Simulation summary

ωB97M-V//r2SCAN+rVV10 run on methyl-terminated amorphous SiO2 with residual OH (2.8 Si-CH3 and 1.4 OH per nm²), a model of SiOCH, reaction C4H7O2* + H* → nPrCOOH at a full inhibitor layer of butanoic acid (bound by nPrCOOH + OH* → C4H7O2* + H2O; 0.7 per nm²), 1.45 nm² surface unit cell (remark: r2SCAN+rVV10 missed its lab check on layers' densities and losses; one patch of a glass that a learned potential made; the products lie above the transition state; the saddle may be that of another motion; the slab may have a lower form) finished: activation barrier = 0.65 eV
PBEsol (partly with r2SCAN force constants) + T-matrix and Boltzmann transport run on C (Fd-3m), Rh on C's site, charge +1, no free-carrier scattering, 1e20 defects/cm³ (remark: the same calculation in r2SCAN missed its lab check on dopants that give free carriers; from a small supercell, whose images affect the defect strongly) finished: lattice thermal conductivity at 300 K (free paths limited by boundaries to 20 nm) = 65.3 W/(m K), lattice thermal conductivity at 300 K (free paths limited by boundaries to 100 nm) = 182 W/(m K), lattice thermal conductivity at 300 K (free paths limited by boundaries to 1000 nm) = 353 W/(m K)
optB88-vdW//r2SCAN+rVV10 run on bare tungsten(110), reaction Hf(NEtMe)4 → Hf(NEtMe)3* + NEtMe* (Hf(NEtMe)4 = tetrakis(ethylmethylamido)hafnium) at a full inhibitor layer of trimethoxy(propyl)silane (bound by Si(nPr)(OMe)3 → SiC5H13O2* + CH2O* + ½ H2; 2.0 per nm²), 1.48 nm² surface unit cell (remark: not checked against measurements; from a constrained structure, not a true saddle; the inhibitors move aside, over an unknown barrier) finished: transition-state energy (relative to the separated reactants) = 2.94 eV, activation barrier (from the adsorbed state) = 4.21 eV, shift of the transition-state energy by the inhibitor (inhibited less uninhibited surface, each at its best site) = 5.63 eV
HSE06 run on vacant O site in amorphous In–Ga–Zn oxide (In:Ga:Zn = 3:1:2), simulation cell of 168 atoms, sample ID 7, Fermi level at the conduction band bottom, energies vs. ½O2 (remark: a learned potential made the glass; not checked against measurements) finished: lowest formation energy plus long-range migration barrier (charge +2) = 3.03 eV
RPBE on r2SCAN+rVV10 geometries run on single Fe atom on free-standing graphene with a divacancy, 4 rim atoms replaced by N and O in turn (remark: the same calculation in r2SCAN+rVV10 missed its lab check) finished: binding energy (at its deepest site, against the free atom, positive if bound) = 2.74 eV, energy relative to an adatom on the pristine sheet (at its deepest site) = -2.76 eV
ωB97M-V/SMD//B3LYP-D4 run on the intermediate in the aqueous cleavage of the Ga-O bond of Ga(OH)2(H2O)-OGa(OH)2(H2O) (a cluster model of Ga2O3) by HBr, 3 further explicit waters, etchant at 1 mol/L, its parts already together, a path on which the metal first binds the new group; at this point: with the bond whole and a new group other than water on the metal finished: Ga-O Wiberg bond order (bond to the leaving group) = 0.49, intrinsic atomic orbital charge on the central Ga = 1.17 e, intrinsic atomic orbital charge on the leaving O = -0.83 e, Ga-Br Wiberg bond order (new bond) = 0.87
scalar-relativistic ωB97M-V run on Mn + Ge system (two neutral atoms in free space), lowest-energy state found, zero impact parameter, as a function of c.m. collision energy (remark: not checked against measurements) finished: distance of closest approach (at 1 eV) = 1.855 Å, distance of closest approach (at 3 eV) = 1.728 Å, distance of closest approach (at 10 eV) = 1.505 Å, distance of closest approach (at 30 eV) = 1.267 Å, distance of closest approach (at 100 eV) = 1.000 Å, distance of closest approach (at 300 eV) = 0.768 Å
RPBE run on the Si adatom on Si-terminated C49 TiSi2(010), ideal cut, lowest-energy termination (remark: the same calculation in r2SCAN missed its lab check on pure metals' adatoms; this ideal face wouldn't be stable in equilibrium) finished: migration barrier (along [100]) = 0.68 eV, migration barrier counted from the lowest metastable state on its path (along [100]) = 0.16 eV, migration barrier (across [100]) = 0.77 eV, migration barrier counted from the lowest metastable state on its path (across [100]) = 0.25 eV
r2SCAN run on InGaZnO4 (IGZO) (P2/m), vacancy–vacancy complex (Va_In–Va_O), ordered cation sublattice, sites In(6 O, d̄ = 2.19 Å) and O(3 In + 1 Zn, d̄ = 2.12 Å), M = 1 μB at q = 0 and 0 μB at q = -1 finished: mass-weighted displacement ΔQ between the charge states (0/-1) = 1.63 amu^½ Å, largest displacement of an atom between the charge states (0/-1) = 0.10 Å
ωB97M-V/SMD//B3LYP-D4 with no outer waters run on formation of [TaF6]⁻ from [TaF5(H2O)2] and F⁻ in aqueous solution with release of 2 H2O (remark: this method missed its lab check; the method's mean absolute error on like measurements is 8.1 log units) finished: log10 of the binding constant at 25 °C = 29.8, standard Gibbs energy of reaction at 25 °C = -170.3 kJ/mol
HSE06 ΔSCF on r2SCAN+rVV10 geometries run on bare Si(111), with adatoms and rest atoms (2×2), Cl atom (bonded to Si of the surface) of reacted HfCl4 (split into Cl3Hf (on Si) and Cl (on Si)), θ = 0.65 nm⁻² (remark: not checked against measurements; the real surface's full reconstruction is left out; other products may be lower) finished: core-level Cl 2p3/2 binding-energy shift (relative to Cl bonded to Hf in gaseous HfCl4) = -2.30 eV
B2GP-PLYP-D3(BJ)//ωB97X-D3(BJ) run on gas-phase dissociative ionization e⁻ + WF6(NHMe2) → WF5(NHMe2) + F⁺ + 2 e⁻ (remark: not checked against measurements) finished: thermochemical threshold energy at 0 K = 21.25 eV